{"formula": "amorphous InGaZnO4 with 6.9 OH groups/nm²", "case": "surface Ga atom (bonded to 4 O; 2.1 Å below the adsorbate-free surface's top heavy atom) beside reacted GaMe3 (split into C2H6Ga (on O) and CH3 (on Ga)), at a coverage of 0.86/nm²", "xc": "r²SCAN on r²SCAN+rVV10 geometries", "remark": "one small patch, and a learned potential made the glass; the surface is metastable, as it has a lower form; other products may be lower", "net Bader charge of the gallium atom in the ground state [e]": 1.88, "q_Bader(Ga) with the core hole (hole charge included) [e]": 2.25}